VGeSi (I4mm) | revPBE | DOS within ~0.2 eV of E_F: 0.415 states/eV per atom | average Fermi velocity: 4.921 10⁵ m/s
RuWMo2 (Fm-3m), on the lattice of NbWMo2 | PBE | DOS within ~0.2 eV of E_F: 1.379 states/eV per atom | average Fermi velocity: 3.366 10⁵ m/s
H-phase Ti2CS, at 2.5 GPa | PBEsol | DOS within ~0.2 eV of E_F: 0.241 states/eV per atom
PdAuSnSb (P3m1) | WC | DOS within ~0.2 eV of E_F: 0.389 states/eV per atom | average Fermi velocity: 8.731 10⁵ m/s
platinum, at 10 GPa | PBE | DOS within ~0.2 eV of E_F: 1.680 states/eV per atom | average Fermi velocity: 4.569 10⁵ m/s | intraband plasma frequency ω_p (isotropic average): 9.185 eV | orientation-averaged ρλ product: 3.389 10⁻¹⁶ Ω m²; vs measured: Pt (fcc, Fm-3m) at ambient pressure: plasma energy 5.15 eV (optical)
NiSi2 (Fm-3m) | vdW-DF | DOS within ~0.2 eV of E_F: 0.314 states/eV per atom | average Fermi velocity: 7.230 10⁵ m/s
CrB-type CaSi (Cmcm) | PBE | DOS within ~0.2 eV of E_F: 0.457 states/eV per atom
SnGe (F-43m), -1.6% biaxial strain in the (001) plane | r2SCAN+D3(BJ) | DOS within ~0.2 eV of E_F: 0.009 states/eV per atom | strain energy per atom: 4.686 meV per atom | mean in-plane stress σ_∥ (positive = tensile): -1.663 GPa